Calculated properties

CH$_3$OH* → CH$_3$O* + H* on EtCp-precovered Rh(211) (1.7 EtCp/nm²), slab area 1.78 × 10⁻¹⁴ cm² per cell by rev-vdW-DF2 (remark: this method missed its lab check on clean surfaces' barriers; the clean surface's cell may differ in width) -> change in apparent activation energy relative to the clean surface, both measured from the gas phase 0.11 eV
reaction Ru(hfac)2(CO)2* → Ru(hfac)2(CO)* + CO* on Ru(0001) precovered with 13.2 Al per nm², 1.59 nm² cell, hfac: hexafluoroacetylacetonate by r2SCAN+rVV10//rev-vdW-DF2 (remark: the same calculation in rev-vdW-DF2 missed its lab check on clean surfaces' barriers; the surface itself rearranges; the search may have missed a lower arrangement of the layer; it binds differently on the clean surface) -> change in apparent activation energy relative to the clean surface, both measured from the gas phase 0.89 eV
the reaction Mo(CH2CHCH2)Cp(CO)2* → Mo(CH2CHCH2)Cp(CO)* + CO* on Mo(321) precovered with 10.8 O per nm², 1.67 nm² cell by r2SCAN+rVV10//rev-vdW-DF2 (remark: the same calculation in rev-vdW-DF2 missed its lab check on clean surfaces' barriers; the barrier may be far too high, as the path may not begin at the reactant's lowest pose; the saddle has no imaginary mode on a rigid slab; the clean surface was searched harder than the layer; it binds differently on the clean surface) -> change in apparent activation energy relative to the clean surface, both measured from the gas phase 5.96 eV